First-principles data

Within r²SCAN, a neutral N monovacancy in NaBa3N (space group P6_3/mmc) (30-atom supercell, referenced to the pure elements) (remark: doubtful: two programs disagree under PBEsol) is found to have a defect formation energy of 2.46 eV.
Within PET-OMAD-S (machine-learned potential), a neutral Ag monovacancy (next to 2 Ag and 10 Pt) in Pt13Ag3 (space group Amm2) (32-atom supercell, Pt-rich conditions) is found to have a defect formation energy of 1.02 eV.